Calculated properties

[r²SCAN+rVV10] a-HfO2 with a surface OH coverage of 6.7 per nm², reaction C11H19O2* + H2O → Hthd + OH* at a full inhibitor layer of 2,2,6,6-tetramethyl-3,5-heptanedione (enol) (bound by Hthd + OH* → C11H19O2* + H2O; 1.7 per nm²), 1.19 nm² cell (remark: crowded by its periodic images; one patch of a glass that a learned potential made): H-O distance at the transition state (a bond that the reaction forms) = 0.98 Å, O-Hf distance at the transition state (a bond that the reaction forms) = 2.26 Å, O-H distance at the transition state (a bond that the reaction breaks) = 2.19 Å, O-Hf distance at the transition state (a bond that the reaction breaks, shorter of two) = 2.32 Å, O-Hf distance at the transition state (a bond that the reaction breaks, longer of two) = 2.49 Å, lower bound on the transition state's imaginary frequency = 199 cm-1